Computed values

formula, space group, case, functional, remark, spin density integrated over the atom's Voronoi cell [electrons]
diamond cubic silicon, Fd-3m, "substitutional gold impurity adjacent to a hydrogen interstitial, charge 0, spin 1, about Cs symmetry, nucleus: Au with 1 H at 1.71 Å and 4 Si at 2.36 to 2.55 Å, part of the defect and with the most spin", PBEsol on HSE06 geometries, the ground state is unsure, 0.257
monoclinic hafnia, P2₁/c, "sodium incorporated on the hafnium sublattice, charge -2, spin 1/2, about C1 symmetry, nucleus: Hf with 7 O at 2.03 to 2.31 Å, 2.04 Å from the atom with the most spin", DD-PBE0 on HSE06 geometries, this charge is never the stable one, -0.015
β-silicon nitride, -, "antimony incorporated on the nitrogen sublattice, charge -3, spin 1/2, on the N site with 3 Si at a mean 1.74 Å, about C1 symmetry, nucleus: Si with 2 N at 1.78 to 1.79 Å, 1 Sb at 2.39 Å and 1 Si at 2.40 Å, 2.39 Å from the atom with the most spin", r2SCAN on HSE06 geometries, this charge is never the stable one, 0.052
4H-SiC, P63mc, "F on C's site next to a vacancy of Si, 4H polytype, charge +1, spin 1, on the hexagonal site of Si and the quasi-cubic site of C, about Cs symmetry, nucleus: Si with 4 C at 1.83 to 1.91 Å, 1.83 Å from the atom with the most spin, mean of 2 alike, the lower in isotropic coupling's size of 2 such", r2SCAN on HSE06 geometries, -, 0.003